Computed values

| Compound | Symmetry | Functional | ΔH$_f$ [eV atom⁻¹] | experiment |
|---|---|---|---|---|
| monoclinic BaB$_2$S$_4$ | Cc, monoclinic | r²SCAN+rVV10 | -1.17 | - |
| orthorhombic Er$_5$Pt$_2$Tl$_4$ | Pbam, orthorhombic | r2SCAN meta-GGA | -0.82 | - |
| monoclinic Ta$_2$O$_5$ | C2, monoclinic | r²SCAN+rVV10 | -2.73 | Ta2O5 (phase not stated): formation enthalpy = -2090 kJ/mol, or -3.09 eV/atom (298 K) |
| monoclinic GdAuTe$_2$ | C2/m, monoclinic | r2SCAN meta-GGA | -0.97 | - |
| CdGe2O5 | P-1 | HSE06 hybrid DFT | -1.57 | - |
| orthorhombic BaAg$_2$GeTe$_4$ | I222, orthorhombic | HSEsol | -0.61 | - |
| orthorhombic Rb$_3$Y(BO$_3$)$_2$ | Pnnm, orthorhombic | r²SCAN+rVV10 | -2.70 | - |
| tetragonal Ga$_2$SnTe | I$\bar{4}$2d, tetragonal | r²SCAN+rVV10 | -0.17 | - |
| tetragonal BeCdSn$_2$P$_4$ | I$\bar{4}$, tetragonal | r2SCAN meta-GGA | -0.21 | - |
| tetragonal Ti$_4$CoBi$_2$ | I4/mcm, tetragonal | r2SCAN meta-GGA | -0.33 | - |
| Ru2Ge3 | Pbcn | r2SCAN meta-GGA | -0.33 | - |
| cubic Ho$_4$RhTl | F$\bar{4}$3m, cubic | r2SCAN meta-GGA | -0.59 | - |
| AgSbTe2 | R-3m | optB86b-vdW | -0.07 | AgSbTe2 (Fm-3m): formation enthalpy = -44.5 kJ/mol, or -0.115 eV/atom (298 K, EMF) |
| AcHgIn | C2/m | r2SCAN meta-GGA | -0.61 | - |
| CaCdF4 | P4/mmm | r²SCAN+rVV10 | -3.41 | - |
| YMoN3 | Pna21 | r2SCAN meta-GGA | -1.07 | - |
| Rb2Cu2SnTe4 | C2/c | r2SCAN meta-GGA | -0.57 | - |
| orthorhombic SmTmO$_3$ | Pnma, orthorhombic | PBE0 | -3.66 | - |
| orthorhombic Sc$_2$MgN | Pmmn, orthorhombic | r2SCAN meta-GGA | -1.09 | - |
| Sr2Fe3O8 | P-1 | r2SCAN meta-GGA | -2.06 | - |
| fcc Cu | - | GGA-PBEsol | 0.00 | - |
| K2AgIrBr6 | P-3m1 | r²SCAN+rVV10 | -1.00 | - |
| hexagonal Mn$_3$Ir | P6$_3$/mmc, hexagonal | r2SCAN meta-GGA | -0.34 | - |
| orthorhombic Al$_2$SiO$_5$ | Pnnm, orthorhombic | r2SCAN meta-GGA | -3.21 | formation enthalpy = -2590.3 kJ/mol (andalusite, 298 K) |
| trigonal Sr$_2$CaO$_3$ | P$\bar{3}$m1, trigonal | r2SCAN meta-GGA | -3.03 | - |
| monoclinic MnCrF$_5$ | C2/c, monoclinic | HSE06 hybrid DFT | -2.99 | - |
| monoclinic InGaSnO$_5$ | P2/m, monoclinic | r2SCAN meta-GGA | -1.92 | - |
| Nb5Rh | Cmmm | GGA-PBEsol | -0.18 | - |
| monoclinic Cs$_3$AlO$_3$ | P2$_1$/c, monoclinic | r²SCAN0 | -2.08 | - |
| trigonal Sc$_3$Ti$_2$N$_4$ | P$\bar{3}$m1, trigonal | rev-vdW-DF2 | -1.81 | - |
| monoclinic Zr$_5$Ti$_7$O$_{24}$ | Pc, monoclinic | r²SCANh | -3.52 | - |
| cubic NaAuSb | F$\bar{4}$3m, cubic | r2SCAN meta-GGA | -0.36 | - |